DFT results

## CaPdSn (P21/c, no. 14)
MACE-MPA-0 (machine-learned potential) results
min. optical phonon freq. at Γ (imag. as negative): 44.37 cm⁻¹

## Pd3Sb2 (Ibam, no. 72)
HSEsol results
calculated energy gap: 0.0 eV

## Nb2SSeTe2 (P3m1, no. 156)
rVV10 results
electronic DOS in a window of about ±0.4 eV centered on the Fermi energy: 0.789 states/eV per atom

## PbZn5Se4Te2 (P3m1, no. 156), at the lattice parameters of PbCd5Se4Te2
LDA results
remark: doubtful: a control may not isolate what it is meant to, or may not be quite as described
calculated energy gap: 0.0 eV